Calculated properties

[r²SCAN] L12 FeNi3: resistivity × mean free path (ρλ) = 8.2 10⁻¹⁶ Ω m², product of bulk resistivity and mean free path along the most favourable axis = 8.2 10⁻¹⁶ Ω m², ρλ figure of merit along the least favorable axis = 8.2 10⁻¹⁶ Ω m², majority-minus-minority spin polarisation of the current = 71 %
[r²SCAN] CuAl2-type iron digermanide: resistivity × mean free path (ρλ) = 45.9 10⁻¹⁶ Ω m², product of bulk resistivity and mean free path along the most favourable axis = 44.7 10⁻¹⁶ Ω m², ρλ figure of merit along the least favorable axis = 46.6 10⁻¹⁶ Ω m², majority-minus-minority spin polarisation of the current = 0.00 %